First-principles data

[DFT-HSE06] zinc-blende boron phosphide, interstitial Ni (Niᵢ): distance between Ni and its nearest neighbor B in the +1 charge state = 2.04 Å